Calculated properties

formula  symmetry  system  theory  remark  result
Co(CH₂CHCH₂)(CO)₃(g) + 3 H₂O₂(g) → Co(s) + 3 CO₂(g) + 3 CO(g) + 11/2 H₂(g)  -  -  optB88-vdW//rev-vdW-DF2  this method missed its lab check, putting depositions too far uphill  electronic reaction energy -5.41 eV; reaction free energy with each gas at 1 bar (200 °C) -10.99 eV; reaction free energy with each gas at 1 bar (300 °C) -11.91 eV; reaction free energy with each gas at 1 bar (400 °C) -12.83 eV
bilayer of GaSe-type GaInS2 (S-Ga-In-S from the bottom) on GaSe in AbbA BaaB stacking  -  stacking order: bottom → top, anions: uppercase, in-plane lattices: strained to match  r²SCAN+rVV10  not checked against measurements  valence band maximum relative to the vacuum above (at 0.14 of the way from Γ to K) -6.308 eV; share of the valence band maximum on layer 1 from the bottom 70 %; share of the valence band maximum on layer 2 from the bottom 30 %; conduction band minimum relative to the vacuum above (at Γ) -4.481 eV; share of the conduction band minimum on layer 1 from the bottom 9 %; share of the conduction band minimum on layer 2 from the bottom 91 %
β-Ga2O3  C2/m  Ca on Ga's site next to a vacancy of O, charge +1, on the Ga site with 4 O at 1.84 to 1.87 Å, the O site with 3 Ga at 1.84 to 1.94 Å and the Ga site with 6 O at 1.94 to 2.07 Å, atom: Ga with 5 O at 1.83 to 2.31 Å, part of the defect  r2SCAN  -  Bader charge of Ga (ground state) 1.92 e
AlCTi₂  P6₃/mmc  chlorine trapped by the titanium vacancy, Cl with 3 Ti neighbors, one Al vacates its site to form the antisite Al_Ti  r2SCAN  -  Bader charge of Cl -0.91 e; Bader volume of Cl 22.2 Å³
disilicon dinitride oxide (Si₂N₂O)  Cmc2₁  substitutional manganese impurity at the silicon site, M_tot = 3 μ_B at q = 0, M_tot = 4 μ_B at q = -1  r2SCAN  from an extrapolated curve; such barriers missed their lab check, and real ones can be far lower  classical capture barrier from the configuration-coordinate curves (electron capture at charge 0) 2.05 eV; classical capture barrier from the configuration-coordinate curves (hole capture at charge -1) 0.44 eV
titanium monosilicide (TiSi)  Pnma  vacancy-mediated migration of rhodium, on the Si site, paired with a V_Si, axes b < c < a, rich limits from the pure elements or spontaneous vacancy formation, competing phases ignored  r2SCAN  this method missed its lab check; an upper bound; diffusion in real samples may be far faster  activation energy of diffusion with equilibrium vacancies (Ti-rich) 3.13 eV; activation energy of diffusion with equilibrium vacancies (Si-rich) 4.74 eV
titanium disilicide (TiSi₂)  Cmcm  substitutional germanium impurity at the titanium site, element-rich limits at μ_i = μ_i(pure element) or where a vacancy formation energy reaches zero, other compounds neglected  r2SCAN  not checked against measurements  solution energy (Ti-rich, Ge from bulk Ge) 5.08 eV; solution energy (Si-rich, Ge from bulk Ge) 3.66 eV
solid Ti(C9H27Si4)(NMe2)3 (C9H27Si4 has SMILES C[Si](C)(C)[Si-]([Si](C)(C)C)[Si](C)(C)C)  -  molecular solid, R3c, 2 f.u. per primitive cell, assumed isostructural with the hafnium analogue  rev-vdW-DF2  this method missed its lab check on differences between like compounds  change in zero-point energy on sublimation -3.3 kJ/mol
hydroxylated m-ZrO₂(1̄11) at a bridging OH coverage of 4.5 nm⁻²  -  C atom (bonded to 3 H and N; one of 6 alike) of intact adsorbed SiH(NMe2)3, areal coverage of 0.75 per square nanometer  r²SCAN ΔSCF on r²SCAN+rVV10 geometries  its lab check passed, but had no case like this; a bond of the surface opens  core-level C 1s binding energy (from the vacuum level of the adsorbate-free surface, calibrated to one measured line) 290.54 eV
clean Ir(111)  -  band of the W-Cl stretch of Cl bonded to W (one mode per cell) at the reacting site after the step WCl5 → WCl4* + Cl*, supercell cross-section 1.0 nm²  PBEsol  not checked against measurements; the product may have lower forms  infrared intensity (per cell, field normal to the surface) 20 km/mol
polar orthorhombic (Pca21) ZrO2 with Ge on 6.25% of the cation sites and Ti on 6.25% of the cation sites  -  stress-free, one quasi-random Zr28Ge2Ti2O64 cell, single domain, axis 1 the long one and 3 along the polarization as counted from fluorite  PBEsol  not checked against measurements  piezoelectric constant d33,f of a clamped film (along c) -8.26 pm/V
amorphous In-Ga-Zn-O (In:Ga:Zn = 10:1:1)  -  O atom (bonded to 3 In; 3.53 Å from the defect) at an O vacancy with one H 2.7 Å away (charge -1; as H on metal; the missing O was bonded to 3 In; the metals nearest to the vacant site are Ga at 1.6 Å, In at 2.1 Å, In at 2.1 Å, In at 2.2 Å and In at 3.9 Å)  r2SCAN  such values missed their lab check; a learned potential made the glass; it may ionize in a larger cell; metals trap two of the electrons, and in HSE06 such forms are almost never as stable as charge +1  quadrupole coupling C_Q of ¹⁷O -4.46 MHz; field-gradient asymmetry η 0.88
Hf₀.₅Zr₀.₅O₂ with the monoclinic P21/c structure and dual cation substitution by Ca (6.25%) and Ta (12.5%)  -  fully relaxed, single Hf₁₃Zr₁₃Ta₄Ca₂O₆₄ SQS  r2SCAN  not checked against measurements  energy relative to the polar Pca21 phase -67.5 meV per formula unit
reconstructed amorphous Al₂O₃ with F  -  one impact of a neutral 25 eV Ar atom, normal incidence, impact parameter 1.32 Å to F (0.7 Å above the top) and 1.45 Å to Al (0.5 Å below the top), slab at 0 K, at the instant of peak force on the projectile  r²SCAN+rVV10 on r²SCAN geometries  not checked against measurements; one trajectory, not a mean; a learned potential made the glass  potential energy (relative to the slab at rest and the projectile far away) 7.78 eV
pyridine adsorbate on pristine TaC(100)  -  not dissociated, surface concentration 0.78E14 cm-2  r²SCAN+rVV10  -  shortest bond from adsorbate N to surface Ta 2.33 Å; largest change in C-N bond length on adsorption 0.013 Å
O dangling bond (backed by two Hf) with Cl in place of the O near the interface of amorphous HfO2 on monolayer WS2  -  distance from interface 1 into the amorphous HfO₂: 1.2 Å  HISS  one site in one model; not checked against measurements  passivation reaction energy (negative if exothermic) exchanging atoms with Cl2 molecules and O2 molecules (Fermi level at mid-gap of monolayer WS2) 0.42 eV
monoclinic hafnium(IV) oxide  -  complex formed by a substitutional carbon impurity at the oxygen site and a substitutional lanthanum impurity at the hafnium site, charge -2, spin 1/2, on the O site with 4 Hf at a mean 2.20 Å, about C1 symmetry, nucleus: Hf with 6 O at 2.05 to 2.34 Å and 1 C at 2.15 Å, 2.15 Å from the atom with the most spin  HSE06  the isotropic part lacks core polarization  isotropic ¹⁷⁷Hf hyperfine coupling a -16.8 MHz; axial ¹⁷⁷Hf hyperfine coupling b (A∥ = a + 2b) 1.93 MHz
reaction Ru(Me-amd)2(CO)2* → Ru(CH3NC(CH3)NCH2)(Me-amd)(CO)2* + H* on Ru(0001) precovered with 4.4 C2H5 per nm²  -  1.59 nm² cell, Me-amd: N,N'-dimethylacetamidinate  harmonic transition-state theory on RPBE//rev-vdW-DF2  the layer rearranges into a higher form than its reference, and a lower one may exist; the search may have missed a lower arrangement of the layer; may be too fast, as any rise to the separated fragments isn't counted  log10 of the reaction probability per collision from the gas (300 °C, if the layer doesn't block it) -38.6
C  Fd-3m  B on C's site next to Ge on C's site, charge 0, spin 1/2, about C3v symmetry, nucleus: C with 3 C at 1.51 to 1.52 Å and 1 Ge at 1.78 Å, 2.97 Å from the atom with the most spin, mean of 3 alike  HSE06  -  principal ¹³C hyperfine value (smallest in size) 0.58 MHz; principal ¹³C hyperfine value (middle in size) 0.65 MHz; principal ¹³C hyperfine value (largest in size) 12.5 MHz; core-polarization part of the isotropic ¹³C hyperfine coupling -3.73 MHz
α-cristobalite SiO2(101) with 4.9 single silanols per nm²  -  C atom (in C7H12HfNO2; bonded to H, 2 C and Hf; one of 5 alike) of the adsorbed product of the step O-Hf(C5H5)(NMe2)2* + H2O2 → O-Hf(C5H5)(NMe2)(OOH)* + HNMe2 (earlier: HfCp(NMe2)3 binds at O-H and loses NMe2 as HNMe2), coverage 0.61 per nm²  r²SCAN ΔSCF on r²SCAN+rVV10 geometries  not checked against measurements; the product may have lower forms  core-level C 1s binding-energy shift (relative to C bonded to H, 2 C and Hf in gaseous HfCp(NMe2)3) 0.04 eV
non-crystalline Ga-Zn oxide of metal composition Ga:Zn = 2:1  -  Ga atom (bonded to 4 O at 1.80 to 1.86 Å), sample 4, generated by quenching, no defect introduced  HSE06 on r²SCAN geometries  such values missed their lab check; a learned potential made the glass  quadrupole coupling C_Q of ⁷¹Ga -18.9 MHz
zinc-blende gallium monophosphide  -  complex formed by a substitutional sulfur impurity at the phosphorus site and a gallium vacancy defect, charge 0, spin 1, about C3v symmetry, nucleus: P with 4 Ga at 2.36 to 2.37 Å, 3.91 Å from the atom with the most spin, mean of 3 alike  PBEsol on HSE06 geometries  the isotropic part lacks core polarization; in a test radical the isotropic part was over 25% off the all-electron value  isotropic ³¹P hyperfine coupling a 10.5 MHz; axial ³¹P hyperfine coupling b (A∥ = a + 2b) 6.76 MHz
thermal ALD of W on W(110) from WOF4, then HCHO  -  doses: 10 Pa for 2 s then 100 Pa for 10 s, with 5 s purges  a mean-field microkinetic model on RPBE//rev-vdW-DF2 (worse than guessing on published processes)  this model missed its lab check; saturation is unsure, as dense layers rebuild the surface; no growth of W, with solid C favoured; that may be false, as this functional puts deposition too far uphill  net W growth per cycle (100 °C) 0.00 atoms/nm²; net W growth per cycle (200 °C) 0.00 atoms/nm²; net W growth per cycle (300 °C) 0.00 atoms/nm²; net W growth per cycle (400 °C) 0.00 atoms/nm²
trigonal tellurium  P3₁21  chromium in an interstitial position  DD-RSH-CAM  an unsure finite-size correction; a lower state may be missing; spin-orbit coupling matters here, and is left out; less sure for a partly filled d or f shell; a charge may not be stable; this method missed its lab check  transition level below conduction band (+2/+1) 0.26 eV